Simulation summary

crystal & space group & system & method & remark & result \\
\hline
TlInRuH$_6$ & P312 & - & r2SCAN & - & average volume per atom 12.7 Å³ per atom \\
NbRhGe & F-43m & - & revM11 & - & calculated energy gap 5.86 eV \\
Mg2HfTiN4 & P2/m & - & LDA & - & directionally averaged hole effective mass (harmonic mean) 0.422 m_e \\
Rb2PbCd2Se4 & C2/m & - & r2SCAN & doubtful & directionally averaged hole effective mass (harmonic mean) 1.041 m_e \\
stannite Cu$_2$CdSnSe$_4$ & I-42m & +4.5% uniaxial strain along [001] & PET-MAD-S 1.6 (machine-learned potential) & - & minimum optical phonon frequency ω$_{min}$ at the Γ point (imaginary modes negative) 52.70 cm-1 \\
Ta$_3$Cr & P4/mmm & +2% biaxial strain in the (100) plane, other dimensions held & PBEsol & without LO-TO splitting & ω$_{max}$(Γ) 240 cm-1 \\
Si$_2$C$_3$ & I-4m2 & at 5 GPa & PBEsol & - & minimum optical phonon frequency ω$_{min}$ at the Γ point (imaginary modes negative) 228.2 cm-1; average κ$_L$ at 300 K 98.69 W/(m K); lattice contribution to the thermal conductivity normal to the c axis at 300 K 106.2 W/(m K); direction-averaged lattice contribution to the thermal conductivity at 300 K with every element isotopically pure 105.4 W/(m K) \\
TaSb$_4$ & C2/c & - & HSE06 & - & average volume per atom 27.7 Å³ per atom \\